1. Si dangling bond with N_3 back-bonding and an added Br, near the SiO₂-on-Si₃N₄ interface, within non-crystalline Si₃N₄, 6.8 Å from interface no. 1: HSE06 (remark: one site in one model; the site was built around H, so may be tight; a lower structure may be missing; not checked against measurements) detachment energy of bromine as a free atom, with the charge state staying at +1 -0.65 eV, detachment energy of bromine as a free atom when the Fermi level lies at midgap of amorphous Si₃N₄ 1.16 eV, E_bind of Br (isolated-atom reference, positive = stable against loss of the atom), EF at the amorphous Si₃N₄ CBM 1.42 eV
2. Si₄O₅N₂/Si(001) interface, Si dangling bond (backed by three Si, a model of the Pb1 centre) with added Br near the interface, 1.1 Å deep in Si, measured from interface 2: r²SCAN (remark: one site in one model; the site was built around H, so may be tight; a lower structure may be missing; not checked against measurements) detachment energy of bromine as a free atom, with the charge state staying at 0 1.60 eV, binding energy Eb with respect to a free Br atom (EF at the Si VBM, Eb > 0 if bound) 1.60 eV, energy gained on binding a free bromine atom when the Fermi level lies at silicon mid-gap 1.60 eV, Br binding energy with respect to the isolated atom, Fermi energy at the conduction-band edge of Si (positive if binding is favourable) 1.60 eV